First-principles data

Q: What does r²SCAN+rVV10 give for a free-standing (001) slab of monoclinic (P21/c) HfO2 with 6 cation layers ((2×1) surface supercell, unpassivated, 1 Al_Hf + 1 F_O per 53 Å², dopants in the top cation layer) (remark: not checked against measurements; includes a lasting rearrangement of the host)?
A: The shortest distance from Al to F is 4.15 Å and the mean change in the bond vectors far from the dopants is 0.01 Å.